Calculated properties

Crystal; Space group; Functional; Result
ordered Sc0.75In0.25N; P4/nmm, no. 129; r²SCAN; "density 5.43 g/cm³; energy above competing phases 50 meV/atom; cohesive energy 5.81 eV/atom"
Ni1 Sc1 Se1; P3, no. 143; r2SCAN+rVV10; "density 5.67 g/cm³; energy above competing phases 83 meV/atom; cohesive energy 5.15 eV/atom; states at Fermi level 0.58 per eV per atom"
Fe1 O6 Pb2 Ru1; C2/m, no. 12; r²SCAN; "density 9.02 g/cm³; energy above competing phases 48 meV/atom; cohesive energy 4.67 eV/atom"
Li3 Mo2 Na1 O12 Tc2; Pn-3, no. 201; r²SCAN; "density 5.03 g/cm³; energy above competing phases 72 meV/atom; cohesive energy 5.22 eV/atom"
Au1 Mg2 Zr1; R-3, no. 148; r²SCAN; "density 6.80 g/cm³; energy above competing phases 89 meV/atom; cohesive energy 3.46 eV/atom; states at Fermi level 0.43 per eV per atom"
Ba1 Ga5 Si3; Cm, no. 8; r²SCAN; "density 4.97 g/cm³; energy above competing phases 77 meV/atom; cohesive energy 3.57 eV/atom; states at Fermi level 0.20 per eV per atom"
MgSb2SiTe6; P-3; r2SCAN+rVV10; "density 5.62 g/cm³; energy above competing phases 35 meV/atom; cohesive energy 3.00 eV/atom; states at Fermi level 0.32 per eV per atom"
Al1 Fe2 Sn1; Pmn21, no. 31; r²SCAN; "density 7.28 g/cm³; energy above competing phases 280 meV/atom; cohesive energy 3.94 eV/atom; states at Fermi level 0.44 per eV per atom"
Hf1 Mg3 O5; P21/c, no. 14; r²SCAN; "density 5.80 g/cm³; energy above competing phases 35 meV/atom; cohesive energy 6.07 eV/atom"
SrAl3Ge2; R-3m; r²SCAN; "density 3.84 g/cm³; energy above competing phases 45 meV/atom; cohesive energy 3.75 eV/atom; states at Fermi level 0.12 per eV per atom"
Au1 Bi1 Ca1 Ce1 O6; Pm, no. 6; r²SCAN; "density 7.90 g/cm³; energy above competing phases 63 meV/atom; cohesive energy 5.02 eV/atom"
KP3I4; P21/c; r2SCAN+rVV10; "density 3.68 g/cm³; energy above competing phases 52 meV/atom; cohesive energy 2.58 eV/atom"